crystal; space group; method; modulus of rigidity [GPa]; Young's modulus [GPa]; Poisson ratio; calculated density [g/cm³]; K [GPa]; universal elastic anisotropy (AU); experiment
Sc3AlO; Pm-3m; r²SCAN; 70.4; 174; 0.23; 3.54; 109; 0.03; -
Mg8Al; I4/mmm; r²SCAN; 25.2; 63.2; 0.25; 1.87; 42.7; 0.22; -
Y3RhGa3Si2; P-62m; r²SCAN; 69.7; 170; 0.22; 6.14; 101; 0.33; -
Er2S3; Pnma; r²SCAN; 47.8; 122; 0.27; 6.85; 87.2; 0.28; Er2S3 (monoclinic, P21/m): density 6.07 g/cm³ (298 K)
CuTi4S8; F-43m; r²SCAN; 36.4; 94.0; 0.29; 3.48; 74.9; 0.24; -
LiEu2(CN2)I3; Fd-3m; r²SCAN; 17.0; 44.3; 0.30; 5.54; 37.8; 0.22; -
C14H12F2MgO6; P21/c; r2SCAN+rVV10; 7.2; 19.0; 0.32; 1.65; 15.5; 2.9; -
Y5Sb4S; I4/m; r2SCAN+rVV10; 44.5; 110; 0.24; 5.75; 70.3; 0.99; -
YMg4Zn2; Cmmm; r²SCAN; 27.6; 70.4; 0.27; 3.55; 51.4; 5.4; -
Y5IrPd4; P4/mmm; r²SCAN; 33.9; 91.7; 0.35; 8.35; 103; 0.07; -
C10H12N2O2; P-1; r2SCAN+rVV10; 6.2; 16.3; 0.30; 1.44; 13.0; 8.1; -
Ca2NiRuSn4; Amm2; r²SCAN; 41.1; 104; 0.26; 6.80; 70.5; 0.70; -
Mg4RhPt; C2/m; r²SCAN; 42.3; 106; 0.25; 6.36; 62.1; 3.6; -
LaSbO3; R3m; r²SCAN; 14.2; 38.9; 0.37; 4.95; 31.9; 2.5; -
TcO2F3; P-1; r2SCAN+rVV10; 7.1; 18.8; 0.31; 3.72; 16.6; 2.5; -
Y3Cu4Ga2; C2/m; r²SCAN; 36.5; 95.8; 0.31; 6.50; 81.8; 0.42; -